Calculations on dissociative ionization of gas-phase AlH$_{3}$(CO) by electron impact to give AlH$_{2}$(CO)⁺ + H + 2e⁻ with B2GP-PLYP-D3(BJ)//ωB97X-D3(BJ) (remark: not checked against measurements) yield a 0 K thermochemical threshold energy of 9.98 eV.
With r2SCAN on rescaled PBEsol geometries, we obtain for a freestanding [111]-oriented nanowire, 1.25 nm in diameter, of Pt (Fm-3m) (55 atoms per unit cell) an electronic density of states at the Fermi energy, N(E$_{F}$) of 1.75 states/(eV atom).
With r²SCAN, we obtain for hydrogen in an interstitial position neighboring an arsenic-on-nitrogen substitution (H$_{\mathrm{i}}$–As$_{\mathrm{N}}$) in GaN (charge +1, Cs symmetry, local vibrational mode: the 2nd highest of 4, a bend or wag of H across its bond to N) a mode frequency (harmonic) of 1153 cm-1, a harmonic mode frequency ω (72-site supercell, Brillouin zone sampled at one point) of 1200 cm-1, a harmonic LVM frequency ω after D-for-H substitution at the defect of 848 cm-1 and a harmonic frequency ω with nitrogen-15 substituted for one nitrogen-14 atom at a distance of 1.03 Å from the defect's hydrogen of 1151 cm-1.
Calculations on perovskite-type SrSnO$_{3}$ ((001)-oriented film under -2% biaxial strain, space group P21/m) with PBEsol (remark: not checked against measurements) yield an energy of the strained cell relative to the stress-free cell of 45.1 meV per formula unit and a mean in-plane stress (positive for tension) of -5.6 GPa.
With PBEsol, we obtain for C (Fd-3m) a direction-independent on-site spring constant k of carbon of 45.1 eV/Å².
Calculations on H2 adsorbed on bare tungsten(110) (1.13 nm² periodic slab model) with r2SCAN+rVV10 (remark: the adsorbed molecule has a nearly broken bond) yield a shortest hydrogen–tungsten distance, from the molecule to the surface of 1.87 angstrom, a maximum H–H bond elongation in the adsorbed molecule relative to the free molecule of 21 % and a Bader charge of the adsorbate of -0.18 e.
Calculations on dissociation of adsorbed PtF$_{6}$ into adsorbed PtF$_{5}$ and an adsorbed F atom on Si-terminated PtSi(011) (axes b < a < c) with r2SCAN+rVV10//rev-vdW-DF2 (remark: this method puts whole depositions too far uphill) yield an energy change of the surface reaction, each species adsorbed on its own of -2.63 eV.
With r2SCAN+rVV10, we obtain for a C atom (in C2H4O2; bonded to 3 H and C) of reacted acetic acid (inserted into a surface Si-Si bond) on H-terminated Si(100)-(2×1) (one H per dimer atom) (coverage 0.85 × 10¹⁴ cm⁻²) (remark: other products may be lower) a minimum bond distance r$_{min}$(C–H) of 1.09 angstrom, a C-H bond length (max) of 1.10 angstrom, a d(C–C) of 1.52 angstrom and a height relative to the topmost heavy atom of the surface before adsorption of 2.8 angstrom.
Calculations on a 4-atom Ti cluster on monolayer WS2 (lowest form found, unreacted with the surface) with PBEsol (remark: the same calculation in r2SCAN+rVV10 missed its lab check; rests on an intact structure that is metastable against reacting with the surface) yield a single-atom removal energy, referenced to an isolated adatom on the surface of 1.15 eV and a splitting energy into 2-atom + 2-atom adsorbed clusters of 2.99 eV.
Calculations on the cleavage of the B–O bond in the borosilicate glass model cluster B(OH)$_{2}$-OSi(OH)$_{3}$ by aqueous H$_{2}$SO$_{4}$ (extra explicit H2O: 3, etchant: 1 mol/L, preassociated, mechanism: associative) with LC-ωPBE-D3(BJ)/SMD//B3LYP-D4 (remark: this method missed its lab check; the change with temperature is unreliable) yield a common logarithm of the transition-state theory (TST) rate per bond per second with 1 molar pre-associated etchant at 80 °C of 2.0 and a common logarithm of the transition-state theory (TST) rate per bond per second with 1 molar pre-associated etchant at 160 °C of 2.1.
Calculations on the aqueous reaction H6F2O4Si4 (SMILES F[Si]1(F)O[SiH2]O[SiH2]O[SiH2]O1) + H2O → SiF2(OH)(OSiH2OSiH2OSiH2OH) (undissociated species, c = 1 mol/L, pure H2O as implicit solvent only) with PBE0-D3(BJ)/SMD//B3LYP-D4 (remark: checked against only a few measurements) yield a reaction Gibbs energy Δ$_{r}$G at 25 °C of 24.5 kJ mol⁻¹.
With CCSD(T)//PBE0-D3(BJ), we obtain for the gas-phase reaction InMe2(OSiMe3) → InMe2 + OSiMe3 (remark: not checked against measurements) a BDE_298 of 421.3 kJ mol⁻¹.
Calculations on a phosphorus-on-gallium substitution (P$_{\mathrm{Ga}}$) in monoclinic Ga$_{2}$O$_{3}$ (tetrahedral Ga position, defect charge +2, defect conc. 1E20/cm³, carrier–phonon scattering omitted) with HSE06 (partly with r2SCAN force constants) + T-matrix and Boltzmann transport (remark: the same calculation in r2SCAN missed its lab check on dopants that give free carriers) yield an average mass-only phonon-defect scattering rate at 1.5 THz of 0.12 ns⁻¹, an average mass-only phonon-defect scattering rate at 2 THz of 0.43 ns⁻¹, an average mass-only phonon-defect scattering rate at 3 THz of 1.9 ns⁻¹, an average mass-only phonon-defect scattering rate at 4 THz of 9.1 ns⁻¹ and an average mass-only phonon-defect scattering rate at 6 THz of 33 ns⁻¹.
With LAK on r2SCAN geometries, we obtain for an H atom (of a hydroxyl; nearest O at 0.965 and 2.66 Å; its O has Zn at 2.11 Å (which has 3 O), In at 2.16 Å (5 O), Ga at 2.28 Å (5 O)) at interstitial H (charge -1; as a hydroxyl; nearest metals Zn at 2.6 Å, In at 2.7 Å, Ga at 2.7 Å, Zn at 2.8 Å and Ga at 2.9 Å) in InGaZnO$_{4}$ (amorphous, low density, 4.75 g/cm³) (remark: such values missed their lab check, which had only other elements; a learned potential made the glass; metals trap two of the electrons, and in HSE06 such forms are almost never as stable as charge +1; includes a lasting rearrangement of the glass) an electric quadrupole coupling constant C_Q of the ²H nucleus of 0.304 MHz and a η (EFG) of 0.04.
Calculations on the gas-phase dissociation MgH(NEtMe) → MgH + NEtMe with CCSD(T)//ωB97X-D3(BJ) (remark: not checked against measurements) yield a 0 K bond dissociation energy of 3.09 eV.
Calculations on L21 YPd$_{2}$In (structure optimized with r2SCAN) with HSE06 (remark: the lattice has imaginary phonons at 295 K in one or more functionals) yield a Sharvin conductance per unit area through the (001) plane of 0.680 ×10¹⁵ S/m², a Sharvin conductance per unit area through the (110) plane of 0.720 ×10¹⁵ S/m² and a Sharvin conductance per unit area through the (111) plane of 0.759 ×10¹⁵ S/m².